First-principles data

Ti2CoAu (P4/mmm, no. 123) | MACE-MPA-0 (machine-learned potential) (remark: doubtful: it relaxed to a cell whose proportions differ from the given one's by over 8%) | mean atomic volume: 15.1 Å^3/atom
C4H8N10O8 (P-1, no. 2) | HSE06+D3(BJ) (remark: without LO-TO splitting) | highest-frequency Γ mode without LO–TO splitting: 3465 cm^-1
In4SiO8 (C2/m, no. 12) | r2SCAN meta-GGA | average distance from the In site to the atoms in its nearest-neighbour shell: 2.338 angstrom
Hg2Zn2S3Te (Cm) | HSE12s | lowest photon energy hν with α ≥ 10 μm⁻¹: 2.631 eV | reflectance (589 nm): 23.52 % | index of refraction n for 589 nm light: 2.850 | extinction coefficient k at 589 nm: 0.288 | index of refraction n for 193 nm light: 2.557 | extinction coefficient k at 193 nm: 1.815
Na2AgRhCl6 (Fm-3m, no. 225) | HSE06 hybrid DFT | calculated direct gap E_g,dir: 2.361 eV | hole effective mass (harmonic mean over directions): 2.272 mₑ
Sr2Au6Ge (Fm-3m) | WC | average DOS within approximately ±0.2 eV of the Fermi level: 0.326 states/eV per atom
Ar (R-3m) | PET-OMAD-S+D3(BJ) (machine-learned potential) | bulk modulus K: 2 GPa; vs experimental value: Ar (solid, Fm-3m): bulk modulus = 2.7 GPa (temperature above 0 K)
Ta2NbW8 (C2/m, no. 12), at 6 GPa | r2SCAN meta-GGA | average DOS within approximately ±0.4 eV of the Fermi level: 0.396 states/eV per atom
NbReS4 (R3m, no. 160) | PET-MAD-S 1.6 (machine-learned potential) (remark: doubtful: it includes the strain energy of another functional's geometry) | ΔE_f: -0.80 eV atom⁻¹
MnCoNi2 (Pmmm, no. 47), -1.5% biaxial strain in the (001) plane | DFT (PBEsol) | a-axis lattice constant: 2.425 angstrom | b lattice parameter: 3.451 angstrom | lattice constant c: 4.990 angstrom | crystallographic density D_x: 9.196 g/cm3 | average nearest-neighbor distance: 2.425 angstrom | minimum first-shell distance around Ni: 2.425 angstrom
BaMg5Ni2 (Immm, no. 71), on the lattice of BaMg5Au2 | DFT (PBEsol) | average DOS within approximately ±0.2 eV of the Fermi level: 0.655 states/eV per atom
Co2Cu5Ni5 (C2/m, no. 12), +0.75% biaxial strain in the (001) plane | DFT (PBEsol) (remark: doubtful: the average over energy may be far from the value at the Fermi level itself, and can even change the other way) | average DOS within approximately ±0.4 eV of the Fermi level: 1.101 states/eV per atom
carbon disulphide (P4_2/mnm, no. 136) | optB88-vdW | G_VRH: 1.83 GPa | E_Hill: 5.04 GPa | elastic tensor component C11: 7.29 GPa | elastic tensor component C12: 6.76 GPa | elastic tensor component C13: 5.95 GPa
SnSi4O9 (C2, no. 5) | MACE-MPA-0 (machine-learned potential) | lowest optical-branch frequency at the BZ center (negative for an imaginary mode): 42.60 cm^-1
BaSrLa2N2O2 (R3m), R3m order with 10% unlike pairs | HSE06 hybrid DFT | mean atomic volume: 19.4 Å^3/atom
Sc3NiGa2Al3 (P-62m, no. 189) | SevenNet-l3i5 (machine-learned potential) | elastic tensor component C44: 47.35 GPa | ν_H: 0.334 | longitudinal acoustic velocity (polycrystalline average): 5.621 km/s | transverse acoustic velocity v_T in polycrystalline form: 2.807 km/s | elastic-constant Debye temperature T_D: 362.5 K